{"formula": "LaYSc2Au4Ga4", "sg": "C2/m, No. 12", "xc": "HSE06 hybrid DFT", "density of electronic states g(E) within roughly 0.4 eV on either side of the Fermi level [states/eV per atom]": 0.343, "energy of mixing ΔE_mix (reference states: YScAu2Ga2 and LaScAu2Ga2, both in space group P-3m1) [meV/atom]": 9.544}
{"formula": "CGe12Si3", "sg": "P3m1, No. 156", "xc": "r2SCAN meta-GGA", "density of electronic states g(E) within roughly 0.4 eV on either side of the Fermi level [states/eV per atom]": 0.053}